Q: What does PBEsol (partly with r²SCAN force constants) + T-matrix and Boltzmann transport give for the Mg_In defect in InP (q = -1, defect density 1×10²⁰ cm⁻³, without phonon-carrier scattering) (remark: the same calculation in r2SCAN missed its lab check on dopants that give free carriers; the defect's scattering is probably a little low; the change in the bonds probably reaches beyond the atoms calculated)?
A: The lattice thermal conductivity at 300 K (with only the defect's force-constant change) is 35.2 W/(m K).

Task: estimate the r²SCAN + T-matrix and Boltzmann transport result for the Cuᵢ defect in MgO (q = +1, defect density 1×10²⁰ cm⁻³, without phonon-carrier scattering) (remark: this method missed its lab check on dopants that give free carriers; the defect's scattering is probably a little low; may not be converged in the phonon mesh; rough, as an atom is too loosely held to be harmonic).
Answer: lattice thermal conductivity at 300 K (with only the defect's force-constant change, as if it had no mass) 34.2 W/(m K)

Q: What does HSE06 (partly with r²SCAN force constants) + T-matrix and Boltzmann transport give for the C_In defect in bixbyite In₂O₃ in Ia3̄ (1×10²⁰ cm⁻³ of C_In defects with charge +1, C2 host site, C relaxed into an interstitial-vacancy-like configuration, phonon scattering by free carriers ignored) (remark: the same calculation in r2SCAN missed its lab check on dopants that give free carriers; rough, as an atom is too loosely held to be harmonic)?
A: The lattice thermal conductivity at 300 K (with only the defect's mass change) is 12.2 W/(m K).

Q: What does HSE06 (partly with r²SCAN force constants) + T-matrix and Boltzmann transport give for the S_O defect in ZnInGaO₄ in R3m (ordered model, O site with 1 Ga and 3 Zn nearest neighbors, neutral defect density 1e20 cm⁻³, isotropic average) (remark: the same calculation in r2SCAN missed its lab check; the real, disordered material conducts heat much less well)?
A: The lattice thermal conductivity at 300 K (free paths limited by boundaries to 20 nm) is 5.28 W/(m K), the lattice thermal conductivity at 300 K (free paths limited by boundaries to 100 nm) is 9.04 W/(m K) and the lattice thermal conductivity at 300 K (free paths limited by boundaries to 1000 nm) is 15.3 W/(m K).

Q: What does HSE06 (partly with r²SCAN force constants) + T-matrix and Boltzmann transport give for the Ge_Be defect in bromellite (BeO) (charge state +2, free-carrier scattering neglected, directionally averaged) (remark: the same calculation in r2SCAN missed its lab check on dopants that give free carriers; the defect's scattering is probably a little low)?
A: The lattice thermal conductivity at 300 K (1e17 defects/cm³) is 382 W/(m K), the lattice thermal conductivity at 300 K (1e18 defects/cm³) is 374 W/(m K), the lattice thermal conductivity at 300 K (1e19 defects/cm³) is 320 W/(m K), the lattice thermal conductivity at 300 K (1e20 defects/cm³) is 158 W/(m K) and the lattice thermal conductivity at 300 K (1e21 defects/cm³) is 42.4 W/(m K).

Q: What does r²SCAN + T-matrix and Boltzmann transport give for the H_O defect in corundum (Al₂O₃) (charge state -1, off-site H (interstitial–vacancy-like), free-carrier scattering neglected, defect concentration 1×10²⁰ cm⁻³, directionally averaged) (remark: this method missed its lab check on dopants that give free carriers)?
A: The lattice thermal conductivity at 300 K (with only the defect's mass change) is 39.1 W/(m K).

Q: What does r²SCAN + T-matrix and Boltzmann transport give for the Co_C defect in 4H-SiC in P6₃mc (4H crystal, defect of charge -1, Co shifted off the k-type C site as in a vacancy-interstitial complex, carrier-phonon scattering omitted, orientation-averaged) (remark: this method missed its lab check on dopants that give free carriers; the defect's scattering is probably a little low; rough, as it's largely extrapolated to long waves)?
A: The lattice thermal conductivity at 300 K (1e21 defects/cm³) is 55.0 W/(m K).

Task: estimate the r²SCAN + T-matrix and Boltzmann transport result for Al on Zr's site in monoclinic ZrO2 in P21/c (charge -1, no free-carrier scattering, averaged over directions) (remark: this method missed its lab check on dopants that give free carriers; the defect's scattering is probably a little low; the host's anharmonic force constants fit less well than usual).
Answer: lattice thermal conductivity at 300 K (1e17 defects/cm³) 10.8 W/(m K), lattice thermal conductivity at 300 K (1e18 defects/cm³) 10.8 W/(m K), lattice thermal conductivity at 300 K (1e19 defects/cm³) 10.6 W/(m K), lattice thermal conductivity at 300 K (1e20 defects/cm³) 9.46 W/(m K) and lattice thermal conductivity at 300 K (1e21 defects/cm³) 5.80 W/(m K)

Task: estimate the r²SCAN + T-matrix and Boltzmann transport result for the Niᵢ defect in c-BN (defect charge +2, spin moment 2 μ_B, phonon-electron scattering not included) (remark: this method missed its lab check on dopants that give free carriers; the defect's scattering is probably a little low; leaves out scattering by the defect's spin or reorientation; rough, as it's largely extrapolated to long waves; rough, as a distortion around the defect is nearly unstable).
Answer: lattice thermal conductivity at 300 K (1e21 defects/cm³) 71.7 W/(m K)

Task: estimate the r²SCAN + T-matrix and Boltzmann transport result for the Hf_Ga defect in GaN (q = +1, defect density 1×10²⁰ cm⁻³, without phonon-carrier scattering) (remark: this method missed its lab check on dopants that give free carriers; the defect's scattering is probably a little low).
Answer: lattice thermal conductivity at 300 K (perpendicular to c) 107 W/(m K) and lattice thermal conductivity at 300 K (along c) 103 W/(m K)

Task: estimate the HSE06 (partly with r²SCAN force constants) + T-matrix and Boltzmann transport result for the Au_Ga defect in beta-Ga₂O₃ (direction-averaged, octahedral Ga position, defect charge +2, N_defect = 1 x 10^20 cm^-3, carrier scattering of phonons omitted) (remark: the same calculation in r2SCAN missed its lab check on dopants that give free carriers; the defect's scattering is probably a little low).
Answer: lattice thermal conductivity at 300 K (with only the defect's force-constant change) 14.8 W/(m K)

Task: estimate the PBEsol (partly with r²SCAN force constants) + T-matrix and Boltzmann transport result for the Sc_C defect in C in Fd3̄m (q = -1, no scattering by free electrons or holes) (remark: the same calculation in r2SCAN missed its lab check on dopants that give free carriers; may not be converged in the phonon mesh; rough, as it's largely extrapolated to long waves; from a small supercell, whose images affect the defect strongly).
Answer: lattice thermal conductivity at 300 K (1e21 defects/cm³) 107 W/(m K)

Task: estimate the HSE06 (partly with r²SCAN force constants) + Boltzmann transport (3- and 4-phonon and isotope scattering) result for AlN (orientationally averaged) (remark: only informally compared with measurements).
Answer: lattice thermal conductivity at 300 K (free paths limited by boundaries to 20 nm) 36.8 W/(m K), lattice thermal conductivity at 300 K (free paths limited by boundaries to 100 nm) 102 W/(m K) and lattice thermal conductivity at 300 K (free paths limited by boundaries to 1000 nm) 225 W/(m K)

Task: estimate the r²SCAN + T-matrix and Boltzmann transport result for the Ga_Zn defect in ZnO (charge state +1, free-carrier scattering neglected, defect concentration 1 × 10²⁰ cm⁻³, directionally averaged) (remark: this method missed its lab check on dopants that give free carriers; the defect's scattering is probably a little low).
Answer: lattice thermal conductivity at 300 K (free paths limited by boundaries to 20 nm) 10.4 W/(m K), lattice thermal conductivity at 300 K (free paths limited by boundaries to 100 nm) 20.5 W/(m K) and lattice thermal conductivity at 300 K (free paths limited by boundaries to 1000 nm) 33.4 W/(m K)

Task: estimate the r²SCAN + T-matrix and Boltzmann transport result for the Oᵢ defect in β-Si₃N₄ (neutral defects, 1 × 10²⁰ cm⁻³, directionally averaged) (remark: this method missed its lab check; this method makes the pure crystal's conductivity far too high).
Answer: lattice thermal conductivity at 300 K (free paths limited by boundaries to 20 nm) 20.4 W/(m K), lattice thermal conductivity at 300 K (free paths limited by boundaries to 100 nm) 44.7 W/(m K) and lattice thermal conductivity at 300 K (free paths limited by boundaries to 1000 nm) 88.2 W/(m K)

Q: What does PBEsol (partly with r²SCAN force constants) + T-matrix and Boltzmann transport give for the Alᵢ defect in zinc-blende BP in F4̄3m (q = +3, no scattering by free electrons or holes) (remark: the same calculation in r2SCAN missed its lab check on dopants that give free carriers; from a small supercell, whose images affect the defect strongly)?
A: The lattice thermal conductivity at 300 K (1e17 defects/cm³) is 495 W/(m K), the lattice thermal conductivity at 300 K (1e18 defects/cm³) is 486 W/(m K), the lattice thermal conductivity at 300 K (1e19 defects/cm³) is 422 W/(m K), the lattice thermal conductivity at 300 K (1e20 defects/cm³) is 241 W/(m K) and the lattice thermal conductivity at 300 K (1e21 defects/cm³) is 96.9 W/(m K).